Simulation summary

monoclinic SiGeC3 (Cm) by rev-vdW-DF2 (remark: doubtful: the cell and its end members may not have kept one structure) → energy of mixing from Si2C3 and Ge2C3 in the C2/m structure 10.19 meV/atom